First-principles data

Q: What does scalar-relativistic r²SCAN give for an isolated neutral Cr–I atom pair (most stable electronic state found)?
A: The E_HOMO at R = 0.7 Å is -4.48 eV, the E_HOMO at R = 0.8 Å is -4.12 eV, the E_HOMO at R = 0.9 Å is -4.79 eV, the E_HOMO at R = 1 Å is -4.95 eV, the E_HOMO at R = 1.1 Å is -4.55 eV and the E_HOMO at R = 1.2 Å is -4.40 eV.

Task: estimate the HSE06//r²SCAN+rVV10 result for an initially adsorbate-free β-Ga2O3(010) surface in a rearranged configuration, with O atoms replaced at an areal density of 7.3 nm⁻², each by 2 Cl (A = 1.37 nm² per surface cell) (remark: a rebuilt layer, which a real surface needn't reach).
Answer: E_v of the slab's upper half relative to E_vac -8.94 eV and conduction band edge of the slab's upper half on the absolute (vacuum) scale -4.24 eV

Q: What does r²SCAN-D4//ωB97X-D3(BJ) give for the gas-phase electron-impact dissociative ionization e + MoF5Cl → MoF5⁺ + Cl + 2e (remark: not checked against measurements)?
A: The thermochemical reaction threshold ΔE(0 K) is 12.20 eV.

Q: What does RPBE//rev-vdW-DF2 give for the reaction Co(tmeda)Cl* → Co(tmeda)* + Cl* on Al/Co-terminated CoAl(110) (tmeda: tetramethylethylenediamine) (remark: this method puts whole depositions too far uphill; may include the slab's own magnetism)?
A: The reaction energy with each species adsorbed separately is -0.79 eV.